DFT results

compound & symmetry & system & functional & theoretical direct band gap [eV] \\
\hline
VGa$_3$O$_7$ & R3m & biaxial ε$_∥$ = +2%, (11-20) plane & mTASK & 4.263 \\